Calculations on Fm-3m CaSe(100) on Fddd Sc2Te3(001) with r2SCAN+rVV10 yield a work of separation W_sep of 0.410 J/m², a shortest interatomic distance across the interface of 2.87 Å and an interfacial dipole of -1.12 eV.
With r2SCAN+rVV10, we obtain for Fd-3m Si(100) on P21/c SrNb2O6(010), fit 2 a work of separation W_sep of 1.58 J/m², a shortest interatomic distance across the interface of 1.67 Å and an interfacial dipole of 0.985 eV.
With r2SCAN, we obtain for the TiSi₃/a-ZrO₂ interface (remark: a learned potential made the glass; this method failed a lab check: effective work function on HfO₂) an EWF of 4.02 eV.
Calculations on HfN (space group P-6m2) with r2SCAN yield a G-modulus of 158 GPa and a Young's modulus (Y) of 392 GPa. In experiments on HfN (Fm-3m), the shear modulus is 141 GPa (isotropic average). In experiments on HfN (rock salt, Fm-3m), the Young's modulus is 411 GPa.
With r2SCAN+rVV10 with HSE06 band edges, we obtain for P6₃/mmc MoSe₂ (0001) deposited on F4̄3m ZnSe (110) a valence band step from ZnSe to MoSe₂ of 0.882 eV and a conduction band step from ZnSe to MoSe₂ of -0.0587 eV.
With r2SCAN+rVV10 with HSE06 band edges, we obtain for monolayer SnS stacked on monolayer arsenene (remark: this method failed a lab check: barrier for holes) a valence band step from SnS to arsenene of -0.532 eV.
Calculations on P6/mmm NdGa₂ (101̄2) on a Pm3̄m SrZrO₃ (100) substrate with r2SCAN+rVV10 with HSE06 band edges (remark: this method failed a lab check: a barrier's change between two metals on one substrate; 4f levels left out) yield an n-SBH of 0.962 eV and a p-SBH of 3.89 eV.
With r2SCAN, we obtain for the IrLa/a-Al₂O₃ interface (remark: a learned potential made the glass) a Φm of the separated electrode of 2.50 eV and an unrelaxed work of separation of 2.22 J/m².
Calculations on a P4₁2₁2 Ti₅Si₄ (100)/Fm3̄m Li₂S (111) junction with r2SCAN+rVV10 yield a shortest interatomic distance across the interface of 2.47 Å and an interfacial dipole of 1.87 eV.
Calculations on Pnma Ca₂SiO₄ (100) deposited on R3̄m TlErS₂ (0001) with r2SCAN+rVV10 with HSE06 band edges (remark: 4f levels left out) yield a valence band step from TlErS₂ to Ca₂SiO₄ of -2.54 eV and a conduction band step from TlErS₂ to Ca₂SiO₄ of 1.58 eV.
With r2SCAN, we obtain for KY4CoNi2C9 (space group Pmn21) a density of 4.64 g/cm³, an energy relative to competing phases of 79 meV/atom, a cohesive energy of the solid of 6.17 eV per atom and a D(EF) of 0.28 per eV per atom.
With r2SCAN, we obtain for Sr2SiB2O7 (space group P-421m) a bulk modulus B0 of 145 GPa.